## Ca2MgPt7P3 (calcium magnesium platinum phosphide) in I-4m2
r2SCAN meta-GGA results
magnetic moment: 0.00 μB per atom

## BiTiRuO6 (bismuth titanium ruthenium oxide) in P312
r²SCAN+rVV10 results
magnetic moment: 0.00 μB per atom

## CuMn2AlO6 (copper manganese aluminum oxide) in C2/c
r²SCAN+U results
magnetic moment: 0.00 μB per atom

## SrLaHf2N4 (strontium lanthanum hafnium nitride) in R-3m
r2SCAN meta-GGA results
magnetic moment: 0.00 μB per atom

## ScTi2N3 in P4/nmm
r2SCAN meta-GGA results
magnetic moment: 0.00 μB per atom

## PdTe15S7O52(SO4) in P1
r²SCAN+rVV10 results
magnetic moment: 0.00 μB per atom

## La4YAu2Bi in C2/m
r²SCAN+rVV10 results
remark: the magnetic order is undecided
magnetic moment: 0.00 μB per atom

## TcGe2 in I4/mmm
r2SCAN meta-GGA results
magnetic moment: 0.00 μB per atom

## Ba16BeV7F48 (barium beryllium vanadium fluoride) in P-1
r²SCAN+U results
remark: the magnetic order is undecided
magnetic moment: 0.04 μB per atom

## In2(CN2)3 in C2/m
r²SCAN+rVV10 results
magnetic moment: 0.00 μB per atom

## silicon mononitride (SiN) in Pnnm
r2SCAN meta-GGA results
magnetic moment: 0.00 μB per atom

## Ca2MoO5 (calcium molybdenum oxide) in C2
r2SCAN meta-GGA results
magnetic moment: 0.00 μB per atom

## FeRh2Cu intermetallic in Fm-3m
r2SCAN meta-GGA results
magnetic moment: 0.00 μB per atom

## NdBCTe in Cmce
r²SCAN+rVV10 results
remark: 4f moments left out
magnetic moment: 0.00 μB per atom

## CuNi3O7 (copper nickel oxide) in Cm
HSE06 hybrid DFT results
magnetic moment: 0.00 μB per atom

## Zr11TiSn6 intermetallic in P-31m
r2SCAN meta-GGA results
magnetic moment: 0.00 μB per atom